P substituting for Si at the TiN(111)/4H-SiC(0001) interface, 3.05×10¹⁴ atoms/cm²; DFT-HSE06 (remark: carriers limit the shift; a lone dopant may differ; an idealized interface; the same calculation in r2SCAN failed its lab check on Si and Ge); Δφ$_{Bn}$, doped minus clean interface: -1.34 eV
TiSi(010)/Si(110) interface with Te substituted for Si, 1.59×10¹⁴ atoms/cm²; DFT-r2SCAN (remark: an idealized interface; this method failed its lab check); Δφ$_{Bn}$, doped minus clean interface: -0.12 eV
NiSi(010)/Si(001) interface with Sb substituted for Si, 1.69×10¹⁴ atoms/cm²; DFT-HSE06 (remark: an idealized interface; the same calculation in r2SCAN failed its lab check); Δφ$_{Bn}$, doped minus clean interface: -0.26 eV
substitutional La on the Co site at the CoSi$_2$(110)/Si(110) interface, 1.59×10¹⁴ atoms/cm²; DFT-r2SCAN (remark: another sort of site lies lower; a lone dopant may differ; an idealized interface; this method failed its lab check); Δφ$_{Bn}$, doped minus clean interface: -0.07 eV
NiSi(100)/Si(111) interface with Ge substituted for Si, 1.3×10¹⁴ atoms/cm²; DFT-HSE06 (remark: an idealized interface; the same calculation in r2SCAN failed its lab check); Δφ$_{Bn}$, doped minus clean interface: -0.01 eV
Ge in place of Si at the interface of C54-TiSi2(311) on Si(111), 1.3×10¹⁴ per cm²; DFT-HSE06 (remark: an idealized interface; the same calculation in r2SCAN failed its lab check); Δφ$_{Bn}$, doped minus clean interface: -0.01 eV
WSi$_2$(110)/Si(001) interface with Se substituted for Si, 1.12×10¹⁴ atoms/cm²; DFT-HSE06 (remark: an idealized interface; the same calculation in r2SCAN failed its lab check); Δφ$_{Bn}$, doped minus clean interface: -0.09 eV
Sn substituting for Si at the sevenfold-coordinated CoSi$_2$(001)/Si(001) interface, 1.69×10¹⁴ atoms/cm²; DFT-HSE06 (remark: a lone dopant may differ; an idealized interface; the same calculation in r2SCAN failed its lab check); Δφ$_{Bn}$, doped minus clean interface: 0.00 eV